DFT results

selenious anhydride (SeO2) (P4_12_12) by the Bethe-Salpeter equation (on r2SCAN's bands) => BSE-calculated electron–hole binding energy of the lowest-lying spin-singlet exciton 0.631 eV, E(first bright exciton) − E(S1) 364 meV, ΔEST 227.6 meV
Cl2GaH2P (Imm2) by the Bethe-Salpeter equation (on r2SCAN's bands) => BSE-calculated electron–hole binding energy of the lowest-lying spin-singlet exciton 0.964 eV, E(first bright exciton) − E(S1) 0.000 meV, total oscillator strength f_tot of the first bright exciton 4.54 per nm³, lowest bright exciton oscillator strength for optimally polarised light 13.6 per nm³, ΔEST 240.9 meV
CdCl2F4Hg2 (P-3m1) by the Bethe-Salpeter equation (on r2SCAN's bands) => BSE-calculated electron–hole binding energy of the lowest-lying spin-singlet exciton 0.425 eV, E(first bright exciton) − E(S1) 0.000 meV, total oscillator strength f_tot of the first bright exciton 0.64 per nm³, lowest bright exciton oscillator strength for optimally polarised light 1.0 per nm³, ΔEST 111.6 meV
lithium thioantimonate(III) (Li3SbS3) (R3c) by the Bethe-Salpeter equation (on r2SCAN's bands) => BSE-calculated electron–hole binding energy of the lowest-lying spin-singlet exciton 0.522 eV, E(first bright exciton) − E(S1) 141 meV, total oscillator strength f_tot of the first bright exciton 0.90 per nm³, lowest bright exciton oscillator strength for optimally polarised light 2.7 per nm³, ΔEST 305.3 meV